Simulation summary

Crystal	Case	Functional	Remark	Result
bare TiN(100)	surface Ti atom (bonded to 5 N, and to Cl and W of the adsorbate; level with the adsorbate-free surface's top heavy atom) beside reacted WCl6 (split into Cl4W (on N and Ti) and 2 × Cl (on Ti)), coverage 0.86 per nm²	PBEsol ΔSCF on r2SCAN+rVV10 geometries	its lab check passed, but had no case like this; its calibration, in a metal, may not carry over; other products may be lower	Ti 2p3/2 binding energy (referenced to the Fermi level, calibrated to one measured line) 454.81 eV
clean (001) face of TiSi2 in the C54 structure	surface Ti atom (bonded to 7 Si, and to N of the adsorbate; 0.3 Å above the adsorbate-free surface's top heavy atom) beside intact adsorbed W(NtBu)2(NMe2)2, adsorption density 0.64 nm⁻²	RPBE ΔSCF on r2SCAN+rVV10 geometries	its lab check passed, but had no case like this; the thin slab distorts; the surface is metastable, as it has a lower form; partly dissociated, with a bond stretched by over 18%; its calibration, in a metal, may not carry over; a bond of the surface opens	Ti 2p3/2 binding energy (referenced to the Fermi level, calibrated to one measured line) 454.13 eV
fluorinated anatase TiO2(101), with 5.2 terminal F and 5.2 bridging F per nm²	surface Ti atom (bonded to 2 F and 4 O, and to O of the adsorbate; 1.5 Å below the adsorbate-free surface's top heavy atom) beside intact adsorbed EtOH, coverage 0.86 per nm²	HSE06 ΔSCF on r2SCAN+rVV10 geometries	its lab check passed, but had no case like this; its calibration, in a metal, may not carry over; less sure, as electrons probably drifted into a level that the hole pulls down; functionals disagree widely; less sure for a transition metal in a compound	BE(Ti 2p3/2) relative to E_vac of the surface prior to adsorption (single-line experimental calibration) 466.27 eV
amorphous HfO2 between TiN(001) electrodes	Ti atom (bonded to 1 O at 2.01 Å and 5 N at 2.05 to 2.14 Å; bonded to the added O; in the electrode's outer plane) at interstitial O (1.9 Å into the amorphous HfO2 from the electrode's outer plane) in a stack	LAK ΔSCF on r2SCAN geometries	atoms' shifts narrowly missed their lab check; one small model of the interface; the stack has a lower, rebuilt form; includes a wider rearrangement of the stack; atoms move off their sites	Ti 2p3/2 BE (vs. EF, calibrated to one measured line) 455.07 eV; Ti 2p binding energy shift with respect to the average peak position within the electrode without the defect 0.02 eV